First-principles data

1. low-density a-InGaZnO4 model with ρ = 5.53 g·cm⁻³, O atom (bonded to 1 In and 2 Ga; 2.86 Å from the defect) at an O vacancy holding one H (charge -1; as H on metal; the missing O was bonded to 1 Ga and 2 Zn; nearest metals Ga at 1.8 Å, Zn at 2.1 Å, Zn at 2.6 Å, In at 2.9 Å and Ga at 3.1 Å): HSE06 on r²SCAN geometries (remark: such values missed their lab check; a learned potential made the glass; the structure isn't a minimum in HSE06; it may ionize in a larger cell; metals trap two of the electrons, and in HSE06 such forms are almost never as stable as charge +1; includes a lasting rearrangement of the glass) nuclear quadrupole coupling constant C_Q of ¹⁷O 5.43 MHz